Calculated properties

* sphalerite-structure AlN:La (8.33 at.% of cations), stress-free, one quasi-random Al44La4N48 cell: HSE06 on r²SCAN+rVV10 geometries (remark: not checked against measurements) valence band edge relative to the wurtzite VBM, with levels aligned at the anions 0.19 eV, lowest unoccupied level relative to that of the wurtzite phase, aligned at the anions -0.55 eV